Calculated properties

compound & space group & case & theory & result \\
\hline
Ag2 Li1 Sb1 & Pmmn, No. 59 & - & r2SCAN & shear modulus G 27 GPa; Young's modulus 71 GPa \\
TaIrSn & F-43m & temperature: 300 & Boltzmann equation in r²SCAN+rVV10 & average lattice thermal conductivity at 300 K (r2SCAN+rVV10) 22.9 W m⁻¹ K⁻¹; lowest directional κ_L at 300 K (r2SCAN, phonon BTE) 22.89 W m⁻¹ K⁻¹; anisotropy factor κ_lat(max)/κ_lat(min) at T = 300 K from the BTE with the r2SCAN meta-GGA 1.00; ⟨Γ/ω⟩ (phonon BTE, r2SCAN, 300 K) 0.30 %; ratio of coherence conductivity κ_c to total lattice thermal conductivity κ_L at 300 K (BTE with the r2SCAN functional) 0.00 % \\